formula, case, functional, remark, result
"β-Si3N4(0001) (6.0 NH2/nm², 6.0 NH/nm²)", "N atom (in C4H11NSi; bonded to 2 C and Si) of the adsorbed product of the step N-SiH2(NEt2)* + H → N-SiH2(NEtCHMe)* + H2 (earlier: SiH2(NEt2)2 binds at N-H and loses NEt2 as HNEt2), adsorbate coverage of 0.67 per nm²", PBEsol ΔSCF on r2SCAN+rVV10 geometries, "its lab check passed, but had no case like this; the product may have lower forms", "core-level N 1s binding energy (from the vacuum level of the adsorbate-free surface, calibrated to one measured line) 403.10 eV; core-level N 1s binding-energy shift (relative to the substrate's own line) 2.55 eV"
clean AlN(10-10), "surface N atom (bonded to 3 Al, and to Si of the adsorbate; 0.1 Å above the adsorbate-free surface's top heavy atom) beside reacted SiF4 (split into F3Si (on Al and N) and F (on Al)), adsorbate coverage of 1.08 per nm²", HSE06 ΔSCF on r2SCAN+rVV10 geometries, "its lab check passed, but had no case like this; other products may be lower", "core-level N 1s binding energy (from the vacuum level of the adsorbate-free surface, calibrated to one measured line) 402.63 eV; core-level N 1s binding-energy shift (relative to the substrate's own line) 1.51 eV"
monoclinic ZrO2(-111) hydroxylated to 4.5 bridged OH groups/nm², "N atom (in C6H18N3O3Zr; bonded to 2 C and Zr, and to Zr of the surface; one of 2 alike) of the adsorbed product of the step O-Zr(NMe2)3* + O3 → O-Zr(NMe2)2(NMeCH2-OOOH)* (earlier: Zr(NMe2)4 binds at O-H and loses NMe2 as HNMe2), adsorbate coverage of 0.75 per nm²", HSE06 ΔSCF on r2SCAN+rVV10 geometries, "its lab check passed, but had no case like this; the product may have lower forms", "core-level N 1s binding energy (from the vacuum level of the adsorbate-free surface, calibrated to one measured line) 402.88 eV"
"Si0.5Ge0.5(100)-(2×1), with one H on each dimer atom", "N atom (in F2N; bonded to 2 F, and to Ge of the surface) of reacted NF3 (split into F2N (on Ge) and F (on Si)), coverage 0.82 per nm²", PBEsol ΔSCF on r2SCAN+rVV10 geometries, "one random arrangement of the alloy; other products may be lower; less sure, as electrons probably drifted into a level that the hole pulls down", "core-level N 1s binding energy (from the vacuum level of the adsorbate-free surface, calibrated to one measured line) 406.43 eV"
bare TiSi2 (001) substrate (C54 phase), "N atom (in C12H29N3Ta; bonded to 2 C and Ta) of reacted Ta(NtBu)(NEt2)3 (split into C12H29N3Ta (on Si and Ti) and C4H10N (on Si and Ti)), adsorbate coverage of 0.64 per nm²", PBEsol ΔSCF on r2SCAN+rVV10 geometries, "its lab check passed, but had no case like this; the thin slab distorts; the surface is metastable, as it has a lower form; other products may be lower", "core-level N 1s binding energy (from the Fermi level, calibrated to one measured line) 398.26 eV"
"hydroxylated α-Al2O3(0001), with 15.3 bridging OH per nm²", "N atom (in C4H12NSi; bonded to H, C and Si; accepting an H bond from O) of the adsorbed product of the step O-H* + SiH2(NHtBu)2 → O-SiH2(NHtBu)* + tBuNH2, coverage 0.73 per nm²", HSE06 ΔSCF on r2SCAN+rVV10 geometries, "its lab check passed, but had no case like this; the product may have lower forms", "core-level N 1s binding energy (from the vacuum level of the adsorbate-free surface, calibrated to one measured line) 402.69 eV"
clean TiN(100), "N atom (bonded to 2 C and Zr, and to Ti of the surface; N-C 1.46 to 1.47 Å, N-Zr 2.33 Å, N-surface Ti 2.26 Å; one of 2 alike) of intact adsorbed ZrCp(NMe2)3, adsorbate coverage of 0.86 per nm²", PBEsol ΔSCF on r2SCAN+rVV10 geometries, "its lab check passed, but had no case like this; the hole is probably overscreened in this small cell", "core-level N 1s binding energy (from the Fermi level, calibrated to one measured line) 399.06 eV; core-level N 1s binding-energy shift (relative to the substrate's own line) 1.63 eV"
bare Mo(110) surface, "N atom (bonded to 3 C, and to Mo of the surface) of intact adsorbed NMe3, adsorbate coverage of 0.89 per nm²", PBEsol ΔSCF on r2SCAN+rVV10 geometries, "its lab check passed, but had no case like this", "core-level N 1s binding energy (from the Fermi level, calibrated to one measured line) 400.46 eV"
bare Rh(111) surface, "N atom (bonded to 2 C and Ta, and to Rh of the surface; one of 3 alike) of intact adsorbed Ta(NMe2)5, adsorbate coverage of 1.01 per nm²", r2SCAN ΔSCF on r2SCAN+rVV10 geometries, "its lab check passed, but had no case like this; at best metastable, as a reacted form is lower", "core-level N 1s binding energy (from the Fermi level, calibrated to one measured line) 398.38 eV"
"gaseous 1,3-diisopropyltriazene (Htriaz)", "N atom (bonded to 2 N), isolated, in vacuum", RPBE ΔSCF on r2SCAN+rVV10 geometries, -, "core-level N 1s binding energy (from the vacuum level, calibrated to one measured line) 406.16 eV; core-level N 1s binding-energy shift (relative to N bonded to 3 H in gaseous NH3) 0.64 eV"
(101)-oriented α-cristobalite SiO2 with a single-silanol surface concentration of 4.9 × 10¹⁴ cm⁻², "N atom (in C3H9NSi; bonded to 2 C and Si; accepting an H bond from O) of the adsorbed product of the step O-SiMe2(NMe2)* + H → O-SiMe(NMe2)* + CH4 (earlier: SiMe2(NMe2)2 binds at O-H and loses NMe2 as HNMe2), adsorbate coverage of 0.61 per nm²", HSE06 ΔSCF on r2SCAN+rVV10 geometries, "its lab check passed, but had no case like this; the product may have lower forms", "core-level N 1s binding energy (from the vacuum level of the adsorbate-free surface, calibrated to one measured line) 404.60 eV"
bare W(110), "N atom (bonded to 2 H and C, and to W of the surface) of intact adsorbed aniline, coverage 0.88 per nm²", r2SCAN ΔSCF on r2SCAN+rVV10 geometries, "its lab check passed, but had no case like this", "core-level N 1s binding energy (from the Fermi level, calibrated to one measured line) 400.54 eV"